Computed values

Ga₂AgCuPt₄ [#65]; HSE06; V/N: 14.7 A^3/atom
Zn₃Ta [#123]; vdW-DF3-opt2; V/N: 14.7 A^3/atom
ScTeSe [#8]; r2SCAN; V/N: 28.0 A^3/atom
PbHgAg₂S₂TeSe [#1]; r2SCAN; V/N: 28.4 A^3/atom